Computed values

BiIn4Au2 (R-3m, #166) / r2SCAN / root-mean-square Fermi velocity 10.22 10⁵ m/s / plasma frequency along a 6.12 eV / plasma frequency along b 6.12 eV / plasma frequency along c 6.78 eV
HfS (P63/mmc) / r2SCAN / root-mean-square Fermi velocity 2.70 10⁵ m/s / plasma frequency along a 1.06 eV / plasma frequency along b 1.06 eV / plasma frequency along c 0.82 eV
CdAu5Si (Cm, #8) / r2SCAN / root-mean-square Fermi velocity 9.86 10⁵ m/s / plasma frequency along a 5.13 eV / plasma frequency along b 6.23 eV / plasma frequency along c 5.79 eV
PtAu3H (P3m1) / r2SCAN / root-mean-square Fermi velocity 11.68 10⁵ m/s / plasma frequency along a 8.23 eV / plasma frequency along b 8.23 eV / plasma frequency along c 6.99 eV
Hg2Te (P-3m1, #164) / r2SCAN / root-mean-square Fermi velocity 9.88 10⁵ m/s / plasma frequency along a 5.69 eV / plasma frequency along b 5.69 eV / plasma frequency along c 6.01 eV
NbTiN2 (P6_3/mmc, #194) / r2SCAN / root-mean-square Fermi velocity 3.22 10⁵ m/s / plasma frequency along a 3.97 eV / plasma frequency along b 3.97 eV / plasma frequency along c 3.97 eV / ratio of the highest to the lowest plasma frequency 1.00
MnReB2 (Amm2, #38) / r2SCAN / root-mean-square Fermi velocity 4.06 10⁵ m/s / plasma frequency along a 4.01 eV / plasma frequency along b 3.80 eV / plasma frequency along c 3.89 eV
pentaniobium trisilicide (I4/mcm, #140) / r2SCAN / root-mean-square Fermi velocity 3.39 10⁵ m/s / plasma frequency along a 3.06 eV / plasma frequency along b 3.06 eV / plasma frequency along c 2.84 eV
iridium ditelluride (Pnma, #62) / r2SCAN / root-mean-square Fermi velocity 3.85 10⁵ m/s / plasma frequency along a 2.84 eV / plasma frequency along b 1.85 eV / plasma frequency along c 0.83 eV
PbP (Fm-3m, #225) / r2SCAN / root-mean-square Fermi velocity 13.62 10⁵ m/s / plasma frequency along a 8.34 eV / plasma frequency along b 8.34 eV / plasma frequency along c 8.34 eV
TaTiSr2O6 (Fm-3m, #225) / r2SCAN / root-mean-square Fermi velocity 5.18 10⁵ m/s
Ga2BiO6 (P4_2/mnm, #136) / r2SCAN / root-mean-square Fermi velocity 1.09 10⁵ m/s / plasma frequency along a 1.37 eV / plasma frequency along b 1.37 eV / plasma frequency along c 0.68 eV
ZnHgRbF6 (F-43m, #216) / r2SCAN / root-mean-square Fermi velocity 4.04 10⁵ m/s / plasma frequency along a 2.76 eV / plasma frequency along b 2.76 eV / plasma frequency along c 2.76 eV
TiIn3 (I4/mmm) / r2SCAN / root-mean-square Fermi velocity 5.34 10⁵ m/s / plasma frequency along a 4.11 eV / plasma frequency along b 4.11 eV / plasma frequency along c 3.71 eV
InBiCsCl6 (F-43m, #216) / r2SCAN / root-mean-square Fermi velocity 6.21 10⁵ m/s / plasma frequency along a 2.56 eV / plasma frequency along b 2.56 eV / plasma frequency along c 2.56 eV
PdY (Cmcm, #63) / r2SCAN / root-mean-square Fermi velocity 5.49 10⁵ m/s / plasma frequency along a 4.64 eV / plasma frequency along b 3.63 eV / plasma frequency along c 5.78 eV
ZnV3C2 (P6_3/mmc, #194) / r2SCAN / root-mean-square Fermi velocity 2.41 10⁵ m/s / plasma frequency along a 2.84 eV / plasma frequency along b 2.84 eV / plasma frequency along c 1.80 eV
Hf2V3Si (P63/mmc) / r2SCAN / root-mean-square Fermi velocity 1.65 10⁵ m/s / plasma frequency along a 1.57 eV / plasma frequency along b 1.57 eV / plasma frequency along c 1.69 eV
Zr2HfC2 (P-3m1, #164) / r2SCAN / root-mean-square Fermi velocity 3.69 10⁵ m/s / plasma frequency along a 3.39 eV / plasma frequency along b 3.39 eV / plasma frequency along c 2.25 eV / ratio of the middle to the lowest plasma frequency 1.5
1T-silicon ditelluride / r2SCAN / root-mean-square Fermi velocity 5.10 10⁵ m/s / plasma frequency along a 4.08 eV / plasma frequency along b 4.08 eV / plasma frequency along c 2.09 eV
Sn3In4 (R-3m, #166) / r2SCAN / root-mean-square Fermi velocity 13.01 10⁵ m/s / plasma frequency along a 8.87 eV / plasma frequency along b 8.87 eV / plasma frequency along c 8.09 eV
BiGe3O8 (Immm, #71) / r2SCAN / root-mean-square Fermi velocity 3.76 10⁵ m/s / plasma frequency along a 3.59 eV / plasma frequency along b 1.09 eV / plasma frequency along c 2.10 eV
Rh3Ho2Ge (R-3m, #166) / r2SCAN / root-mean-square Fermi velocity 5.05 10⁵ m/s / ratio of the middle to the lowest plasma frequency 1.0
CuLi2Ge (F-43m, #216) / r2SCAN / root-mean-square Fermi velocity 9.75 10⁵ m/s / plasma frequency along a 7.00 eV / plasma frequency along b 7.00 eV / plasma frequency along c 7.00 eV
Al15Si4 (I-43d, #220) / r2SCAN / root-mean-square Fermi velocity 7.50 10⁵ m/s / plasma frequency along a 6.00 eV / plasma frequency along b 6.00 eV / plasma frequency along c 6.00 eV
PtGe2 (Fm-3m) / r2SCAN / root-mean-square Fermi velocity 8.62 10⁵ m/s / plasma frequency along a 6.27 eV / plasma frequency along b 6.27 eV / plasma frequency along c 6.27 eV
Zn4Si (P-3m1, #164) / r2SCAN / root-mean-square Fermi velocity 11.11 10⁵ m/s / plasma frequency along a 6.92 eV / plasma frequency along b 6.92 eV / plasma frequency along c 9.12 eV
HgTl3 (Pm-3m) / r2SCAN / root-mean-square Fermi velocity 11.72 10⁵ m/s / plasma frequency along a 8.71 eV / plasma frequency along b 8.71 eV / plasma frequency along c 8.71 eV
CsCl-type RuSc / r2SCAN / root-mean-square Fermi velocity 7.01 10⁵ m/s
SnPb2As2 (R-3m, #166) / r2SCAN / root-mean-square Fermi velocity 8.37 10⁵ m/s / plasma frequency along a 3.56 eV / plasma frequency along b 3.56 eV / plasma frequency along c 4.66 eV
Sr4Ta3O10 (I4/mmm) / r2SCAN / root-mean-square Fermi velocity 5.72 10⁵ m/s / plasma frequency along a 4.40 eV / plasma frequency along b 4.40 eV / plasma frequency along c 1.75 eV
Zr3O2 (R-3c) / r2SCAN / root-mean-square Fermi velocity 3.04 10⁵ m/s / plasma frequency along a 1.46 eV / plasma frequency along b 1.46 eV / plasma frequency along c 1.92 eV